## Sn2Sb2O7 [C2/m]
LDA results
density of states N(E) averaged over approximately EF ± 0.4 eV: 0.245 states/eV per atom

## TiNiAl6 [C2]
WC results
density of states N(E) averaged over approximately EF ± 0.4 eV: 0.416 states/eV per atom